First-principles data

Calculations on Li substituting for Cu in CuAu-type copper indium disulfide (1 in 8) with PBEsol yield a substitution energy of -1.72 eV.

With HSE06, we obtain for Au substituting for Zn in CdZnSi2As4 in I-4 (1 in 8) a substitution energy of 1.43 eV.

With PBEsol, we obtain for Sn substituting for In (14-fold site) in ordered Sr0.5Ca0.5LaIn2 in R-3m (1 in 16) a substitution energy of -0.48 eV.

With r²SCAN, we obtain for In substituting for Si in Sc3CuZn3Si2 in P31m (1 in 6) a substitution energy of 1.24 eV.

Calculations on C substituting for N in Mo3Pd2N in P4132 (1 in 4) with HSE06 yield a substitution energy of 0.89 eV.

With MACE-MPA-0 (machine-learned potential), we obtain for Sb substituting for As in VPd5As in P4/mmm (1 in 4) a substitution energy of 0.17 eV.

Calculations on Si substituting for Pd in TiPdGe in P31m (1 in 9) with r2SCAN+SOC (remark: doubtful: it includes the strain energy of another functional's geometry) yield a substitution energy of 1.71 eV.

With r²SCAN, we obtain for Hf substituting for Zr (8-fold site) in Zr5CuSb3 in P63/mcm (1 in 20) a substitution energy of 0.43 eV.

With PBEsol, we obtain for Ta substituting for Nb (site 1 of 2) in Nb4ZnAlC2 in P-6m2 (1 in 16) a substitution energy of 0.00 eV.

Calculations on Tl substituting for Al in Sr3Ga2Al2 in C2/m (1 in 8) with PBEsol yield a substitution energy of -0.09 eV.

With r²SCAN, we obtain for Pb substituting for Al in Ir3RhAl4 in I4/mmm (1 in 16) a substitution energy of 4.76 eV.

With r²SCAN, we obtain for Cd substituting for Ag in Au3AgSn3 in R-3 (1 in 4) a substitution energy of -0.10 eV.